First-principles data

According to DFT-PBEsol, intermetallic PtPd3 (I4/mmm) has an E_form of -0.02 eV/atom.
According to DFT-HSE06, Br3ClCsInRb2 (Pm) has a calculated smallest valence-to-conduction band gap at the same k-point of 4.216 eV.
According to DFT-HSE06, the gold tin antimonide AuSnSb2 (Cmmm) has a V/N of 25.6 Å3/atom.
According to optB86b-vdW, intermetallic WCuPtNi (I-4m2) has a V/N of 13.3 Å3/atom.
According to DFT-r2SCAN, the lanthanum manganese cobalt silicide La2MnCoSi6 (Amm2) (-2.25% biaxial strain in the (001) plane) has a d_max from Si to its first coordination shell of 2.298 Å and a strain along the (001) plane normal of 1.577 %.
At the DFT-HSE06 level, Al4As3In3P4 (R3m) shows a calculated band-gap energy of 1.34 eV.
At the DFT-r2SCAN level, Al3AsP2 (P3m1) (+2.25% biaxial strain in the (0001) plane, other dimensions held) shows a ⟨dNN⟩ of 2.407 Å, a d_min(Al–first shell) of 2.387 Å and a d_max from Al to its first coordination shell of 2.473 Å.
At the DFT-r2SCAN level, the potassium yttrium lutetium fluoride KYLuF7 (Amm2) shows a V/N of 16.5 Å3/atom.
At the DFT-HSE06 level, Ag2MgS4Si (I-4) shows a CBM effective mass of 0.25 m₀.
According to DFT-PBEsol, LuNbAl4 (F-43m) has a Hill-averaged shear modulus GH of 89.63 GPa, a VRH Young's modulus of 213.7 GPa, a C11 of 242.8 GPa, a C12 of 52.30 GPa, a C44 of 86.07 GPa and an isotropic Poisson ratio (VRH) of 0.192.
According to rev-vdW-DF2, the hafnium platinum sulfide HfPt2S6 (R-3) (remark: without LO-TO splitting) has a highest optical phonon frequency at Γ of 333 1/cm.
At the DFT-HSE06 level, intermetallic FeAu3 (I4/mmm) shows a calculated band-gap energy of 0.00 eV.
At the DFT-HSE06 level, the nickel zinc nitride Ni6Zn2N (Fm-3m) shows a lowest optical phonon frequency at Γ (imaginary shown as negative) of 116.7 1/cm.
According to r²SCAN+SOC, Ta3P5 (Cmcm) has a density of states N(E) averaged over approximately EF ± 0.4 eV of 0.503 states/eV per atom.
At the DFT-HSE06 level, the zinc zirconium oxide Zn6ZrO8 (Fm-3m) shows a CBM effective mass of 0.25 m₀.
According to PET-MAD-S 1.6 (machine-learned potential), intermetallic LaScPt2Ga2 (P-3m1) has a K0 of 94 GPa.
At the DFT (LDA) level, intermetallic FeGa (P6/mmm) shows a calculated band-gap energy of 0.00 eV.
At the DFT-PBEsol level, BIn3P4 (Pmm2) shows a CBM effective mass of 0.29 m₀.
According to optPBE-vdW, the manganese zinc selenide MnZnSe2 (R-3m) (remark: not the ground state) has an E_form of -0.39 eV/atom.
At the DFT-r2SCAN level, intermetallic LaAg2Al2 (I4/mmm) (+0.75% biaxial strain in the (110) plane) (remark: without LO-TO splitting) shows a highest optical phonon frequency at Γ of 327 1/cm.
According to DFT (LDA), Al2As4Ga3Sb (R3m) has an E_form of -0.31 eV/atom.
At the DFT-PBEsol level, CHf4N3 (Amm2) shows a K0 of 242 GPa.
At the PET-OMAD-S (machine-learned potential) level, intermetallic Au3Cu (Pm-3m) (-4.5% uniaxial strain along [111], other dimensions held) (remark: without LO-TO splitting) shows a highest optical phonon frequency at Γ of 194 1/cm.
According to DFT-PBEsol, TaMo2C3 (P-6m2) has a V/N of 10.5 Å3/atom.